DFT results

Sr2YPdO6 [P21/c, #14]; r2SCAN; V_zz at the Sr nucleus -4.17 ×10²¹ V/m²; strontium electric field gradient (EFG) asymmetry parameter 0.58; Sr quadrupolar coupling constant C_Q (absolute value) 30.8 MHz; highest Sr NQR frequency 4.98 MHz; V_zz at the Y nucleus 0.80 ×10²¹ V/m²; yttrium electric field gradient (EFG) asymmetry parameter 0.83
rubidium hydrogen sulfate (RbHSO4) [P21/c, #14]; r2SCAN shifted to the HSE06 gap; long-wavelength refractive index 1.51; clamped-ion dielectric permittivity ε(∞) 2.28; refractive index at 589 nm 1.52; static electronic birefringence 0.020; birefringence at 589 nm 0.021; Abbe's number 87; vs experiment: RbHSO4 (rhombic): refractive index 1.473 (single value listed)
Ca8Mg2Cu [C2/m, #12]; r2SCAN; average Bader volume of Ca 21.4 Å3; average Bader volume of Mg 73.1 Å3; average Bader volume of Cu 64.4 Å3
Ag2UO2F4 [C2/m, #12]; r2SCAN + SOC; energy separation of the spin-split valence bands 0.00 meV; valence-band spin-splitting strength α_v 0.00 eV Å; energy separation of the spin-split conduction bands 0.00 meV; spin-splitting coefficient α_CB 0.00 eV Å
C24H27NO6 [P1, #1]; r2SCAN+rVV10; C44 5.6 GPa; C55 4.4 GPa; C66 6.8 GPa; C14 0.7 GPa; C15 -0.1 GPa; C16 1.5 GPa
CsFeCr2O8 [P-3]; r2SCAN+U; ΔE_f -1.8 eV/atom
C18H16N2O2S2 [P-1, #2]; HSE06; calculated minimum vertical gap between the valence and conduction bands 3.82 eV; calculated E_g (with SOC) 3.75 eV
Pt2TlSn [Pmmn, #59]; r2SCAN; PDOS(E_F) of platinum 5d orbitals per eV per atom of Pt 0.20; PDOS(E_F) of thallium 6s orbitals per eV per atom of Tl 0.081; PDOS(E_F) of thallium 6p orbitals per eV per atom of Tl 0.35; PDOS(E_F) of tin 5s orbitals per eV per atom of Sn 0.072; PDOS(E_F) of tin 5p orbitals per eV per atom of Sn 0.39